Simulation summary

Crystal  System  Theory  Remark  Result
a free-standing (001) film of 6 cation layers cut from antipolar orthorhombic (Pbca) ZrO2  indexed on a 10.1 × 5.3 × 5.1 Å cell, with 2 H2O taken up on each face per 53 Å² cell  r2SCAN+rVV10  not checked against measurements; sensitive to the arrangement of H; the k-mesh can miss a band edge  ionisation energy I (mean of top and bottom faces) 6.42 eV; mean of the top- and bottom-surface EAs 1.99 eV; computed band gap (counting any surface states) 4.43 eV
CH$_3$CCH$_3$(ads) → CH$_3$CCH$_2$(ads) + H(ads) on Si-terminated C54-phase TiSi$_2$(111)  -  harmonic transition-state theory on r2SCAN+rVV10//rev-vdW-DF2  the same calculation in rev-vdW-DF2 missed its lab check on barriers  log10 of the forward rate constant in s⁻¹ at 200 °C 9.4; log10 of the forward rate constant in s⁻¹ at 300 °C 10.0; log10 of the forward rate constant in s⁻¹ at 400 °C 10.4; log₁₀(k_−1/s⁻¹), reverse step, per site with θ = 1 for each reacting adsorbate, T = 300 °C 7.0
Co(0001), with a full layer of H in fcc hollows  H2 adsorbed, 0.84 nm² cell  rev-vdW-DF2//r2SCAN+rVV10  not checked against measurements  molecular adsorption energy (negative if bound) -0.05 eV
a-Hf$_2$Si$_2$O$_5$N$_2$  reaction Hf-N + NH3 → Hf-NH2 + H-N of one molecule with one Hf-N bond, at one 2.06 Å Hf–N bond selected for a low transition-state energy, attacked Hf coordinated by 3 O and 2 N, leaving N by 4 Hf at 94°, 103° and 136° to that bond  PBE0-D3(BJ) on r2SCAN+rVV10 geometries  the same calculation in r2SCAN+rVV10 missed its lab check on reaction energies; a learned potential made the glass; other bonds change too; the search is unsure in glasses with a metal; the attacked bond doesn't fully break  reaction energy ΔE referenced to the isolated molecule and the bare glass, negative if favorable -0.69 eV
NF3 adsorbed on β-Si3N4(0001) with 6.0 F and 6.0 NH per nm²  coverage 0.67 per nm², intact  ωB97M-V//r2SCAN+rVV10  not checked against measurements  adsorption energy, negative when adsorption is favourable -0.26 eV
β-Ga$_2$O$_3$ film (C2/m phase, (010) orientation, free-standing, 3 cation layers)  indexing cell: 12.2 × 3.0 × 5.8 Å, adsorbates: none  r2SCAN+rVV10  not checked against measurements; the film left that phase as it relaxed, and what it became depends on the search  excess stress per surface in the direction of the 5.81 Å cell edge (positive values tensile) 1.24 N/m; excess in-plane normal force per unit width per face perpendicular to the 5.81 Å cell edge (positive in tension) 2.77 N/m; per-face excess shear stress magnitude along the 5.81 Å cell vector 0.69 N/m
single Al vacancy at the Al-terminated P6/mmm-Zr$_4$Al$_3$(0001) surface  ideal bulk truncation, energetically most favorable termination  DFT-PBEsol  the same calculation in r2SCAN missed its lab check on pure metals' adatoms  migration energy barrier 1.07 eV; Arrhenius activation energy for diffusion (formation + migration), stoichiometric material at 300 °C 2.30 eV
gas-phase dissociative ionization e⁻ + SiMe2F → SiMe2⁺ + F + 2 e⁻  -  r2SCAN-D4//ωB97X-D3(BJ)  not checked against measurements  thermochemical threshold at 0 K 13.26 eV
gas-phase DEA channel W(CO)$_2$(NO) + e⁻ → W(CO)(NO)⁻ + CO  -  ωB97M-V//ωB97X-D3(BJ)  not checked against measurements; spin-contaminated  thermochemical threshold at 0 K 0.04 eV
ionizing electron–Rh(C$_2$H$_4$)(CO) collision in the gas phase that yields the Rh(CO) cation, a neutral C$_2$H$_4$ fragment and 2 free electrons  -  PBE0-D3(BJ)//ωB97X-D3(BJ)  not checked against measurements  thermochemical threshold at 0 K 9.26 eV
the reaction Rh(EtCp)(CO)2* + H* → Rh(CO)2* + EtCpH* on Rh(111)  EtCpH: 1-ethylcyclopentadiene  optB88-vdW//rev-vdW-DF2  the same calculation in rev-vdW-DF2 missed its lab check; the path may rise further; only an estimate, as no saddle converged  E$_a$ relative to separately adsorbed reactants 1.13 eV
polar orthorhombic (Pca21) HfO2 with Mg on 3.12% of the cation sites and compensating vacancies on 1.56% of the O sites  stress-free, one quasi-random Hf31MgO63 cell, uniform polarization reversal with oxygen crossing the cation planes, through Pbcm  r2SCAN+rVV10  -  V$_{TS}$ per cation 32.41 Å3; computed band gap (at the transition state) 3.94 eV